When an O atom (bonded to 2 Ga and 1 Zn; 2.98 Å from the defect) at interstitial H (charge -1; as H on metal; nearest metals Zn at 1.6 Å, Zn at 1.7 Å, Zn at 2.8 Å, Ga at 3.0 Å and Zn at 3.1 Å) in amorphous Ga-Zn oxide (Ga:Zn = 2:1) is calculated with r2SCAN meta-GGA (remark: such values missed their lab check; a learned potential made the glass; usually not the lowest form at this charge), the ¹⁷O quadrupolar coupling constant C_Q is -6.09 MHz and the electric-field-gradient (EFG) asymmetry η is 0.88.